[PBEsol] beta-Si3N4 (space group P63/m), interstitial Zn, neutral (remark: rough, as an atom is too loosely held to be harmonic): radial force constant kr between Zn and each of its 3 nearest N neighbours = 1.1 eV/Å², radial force constant kr between Zn and each of its 3 nearest Si neighbours = 2.1 eV/Å²